Computed values

With r²SCAN, we obtain for PdNiTe₃ in Cmc2₁ a principal EFG component V_zz at the Ni site of -1.14 ×10²¹ V/m², an EFG asymmetry parameter η at the Ni site of 0.83, an abs(C_Q) for Ni of 4.46 MHz, a highest NQR transition frequency for Ni of 2.47 MHz, a principal EFG component V_zz at the Pd site of -3.03 ×10²¹ V/m² and an EFG asymmetry parameter η at the Pd site of 0.72.

Calculations on Cu₄Bi₂S₅ in R-3m with r²SCAN yield a calculated density of 6.53 g/cc.

With r²SCAN, we obtain for Bi(SeO3)Cl in Pnma a Cl 3p orbital occupancy per atom of 5.6, a chlorine 3p band centre (filled states only, valence band top at zero) of -1.12 eV, an O 2p orbital occupancy per atom of 4.9 and an oxygen 2p band centre (filled states only, valence band top at zero) of -2.63 eV.

With r²SCAN, we obtain for K3Y2ScO6 in C2/m a volume per atom of 15.2 Å3/atom.

Calculations on Ni₅Sr₂Ge₄ in Fmmm with r²SCAN yield a free-carrier plasma energy without interband screening of 3.72 eV, an unscreened plasma energy (minimum over polarisation directions) of 3.11 eV, a lowest volume plasmon energy E_p of 14.59 eV, a −ε_1/ε_2 at 633 nm of 0.01, a fraction of incident sunlight absorbed by an opaque specimen of 46 % and a fraction of daylight transmitted by a 10-nm-thick film of 35 %.

Measurements on NiSO3·6H2O (R3) find a refractive index of 1.552 (single crystal, at 589 nm, in the basal plane) and a refractive index of 1.509 (hexagonal, single crystal, at 546 nm, along c, green Hg light). Calculations on NiSO3·6H2O in R3 with r²SCAN+U+rVV10 shifted to the HSE06 gap yield a n_o(589 nm) of 1.57 and a c-axis refractive index at 589 nm of 1.53.

Calculations on Bi2MgSnO6 in R3 with r²SCAN shifted to the HSE06 gap yield a n_o(589 nm) of 2.32 and a c-axis refractive index at 589 nm of 2.27.

With r²SCAN+rVV10, we obtain for CsRb3Ag2Sb2 in Pm a Pugh's ductility index (B/G) of 2.50, a longitudinal sound velocity of 2.46 km s⁻¹, a shear-wave speed c_s of 1.25 km s⁻¹, an average sound speed v_avg of 1.41 km s⁻¹, a Debye temperature (Θ_D) of 125 K and a minimum lattice contribution to the thermal conductivity of 0.24 W m-1 K-1.